Compound & Space group & System & Theory & Remark & Result \\
\hline
KLaMnWO6 & P21 & - & hybrid DFT (HSE06) & - & cell volume per atom 13.0 Å^3/atom \\
orthorhombic Cd2S3Zn & Cmc21 & - & r2SCAN+rVV10 & - & total magnetic moment per atom 0.00 μB per atom \\
orthorhombic SSiTe & I212121 & - & r2SCAN+rVV10 & - & formation enthalpy -0.37 eV/atom \\
monoclinic Cd5ClHOS5Zn & P21/m & - & HSE06+D3 & - & formation enthalpy -0.88 eV/atom \\
tetragonal As3CdCsIn2 & P42/mmc & - & hybrid DFT (HSE06) & - & theoretical band gap 0.00 eV \\
Nb16Co16GaGe15 & P-42m & - & DFT-PBEsol & - & formation enthalpy -0.56 eV/atom \\
AgCu2TaS4 & P-42m & - & DFT (r2SCAN) & - & bulk modulus B 35 GPa \\
CsRbAl6O4N4 & C222 & (010) surface & r2SCAN+rVV10 & may be polar & surface formation energy 2.27 J m-2 \\